Simulation summary

Compound & Symmetry & System & Method & Result \\
\hline
Ca2 Ir1 O6 Zn1 & #146 & - & MACE-MPA-0 (machine-learned potential) & V/N 12 Å3/atom \\
Co1 Fe3 Mn1 Ni1 & #99 & -0.8% biaxial strain parallel to (001) & rMS-RPBEl & total magnetic moment per atom 1.9 μ_B/atom \\